Compound & Space group & Method & Calculated bandgap energy [eV] \\
\hline
rhombohedral Li$_{3}$Ta$_{3}$O$_{8}$ & R$\bar{3}$m, no. 166 & HSE06 & 0.0 \\
trigonal CaBi$_{2}$O$_{6}$ & P$\bar{3}$1m, no. 162 & HSE06 & 2.6 \\
monoclinic Y$_{2}$SeS$_{2}$ & C2/c, no. 15 & HSE06 & 3.1 \\
LiCr4Tc(CO)20(C2HNF2)3(CN)F2 & P1 & HSE06 & 3.4 \\
Pb7HgAl16Se16S16 & P2 & HSEsol & 2.5 \\
triclinic Li$_{4}$MoO$_{5}$ & P$\bar{1}$, no. 2 & HSE06 & 4.2 \\
2H-VTe2 & P63/mmc & HSE06 & 0.0 \\
BiSbO3 & Pnma & r²SCAN+D4 & 2.9 \\
CoGaO3 & C2/m & HSE06 & 3.5 \\
tetragonal YOCl & P4/nmm & an optimally tuned hybrid with spin-orbit coupling & 7.1 \\
Ta2WC3 & P63/mmc & HSE06 & 0.0 \\
monoclinic Se$_{2}$S & C2, no. 5 & HSE06 with spin-orbit coupling & 2.3 \\